| Formula | Space group | Functional | Remark | Result |
|---|---|---|---|---|
| Sr3Pt2Cu | Pnma, orthorhombic | r²SCAN | - | energy of formation -0.7 eV per atom |
| Ba2Sr2Bi2I | R-3m, rhombohedral | r2SCAN+rVV10 | the magnetic order is undecided | largest atomic moment 0.04 μB; magnetisation 0.02 T; size of the spin polarisation at Fermi level 10 % |
| Mg2SnTe2I2 | R-3m | G0W0 with spin-orbit coupling | - | computed band gap 1.4 eV |
| MgSc4ZrN6 | C2/m, monoclinic | r²SCAN | - | computed band gap 0.6 eV |